Simulation summary

crystal	system	functional	remark	quadrupole coupling C_Q of ⁶⁷Zn [MHz]
a-InGaZnO4 at a low density of 5.53 g/cm³	Zn atom (bonded to 4 O; 3.09 Å from the defect) at interstitial H (charge +1; as a hydroxyl; nearest metals Zn at 2.5 Å, Ga at 2.7 Å, In at 2.8 Å, Zn at 2.9 Å and Zn at 3.0 Å)	HSE06 on r2SCAN geometries	such values missed their lab check; a learned potential made the glass; the sign means little, as η is near 1	18.8
amorphous phase of In-Ga-Zn-O with 1:1:2 cation stoichiometry	Zn atom (bonded to 4 O; 3.47 Å from the defect) at an O vacancy (charge 0; the missing O was bonded to 1 In and 2 Zn; nearest metals In at 1.8 Å, Zn at 1.8 Å, Zn at 2.2 Å, Zn at 2.8 Å and In at 3.4 Å)	LAK on r2SCAN geometries	such values missed their lab check; a learned potential made the glass	12.9